Calculated properties

At the DFT-r2SCAN level, the recoil ejection of Si(NH2) from the surface of Si(100)-(2×1), with one NH2 and one H on each dimer, and every NH2 on the same side of the row (kick along the outward normal to the group Si(NH2) as a whole, which has 3 Si-Si bonds to the surface and whose Si lies 2.25 Å below the highest atom, 1.18 nm² cell at 0 K) shows a mean length of its Si-Si bonds to the surface (before the kick) of 2.38 Å, a Si-N bond length within the group (before the kick) of 1.74 Å, a mean N-H bond length within the group (before the kick) of 1.02 Å and a total QTAIM charge of the group prior to recoil of 0.11 e.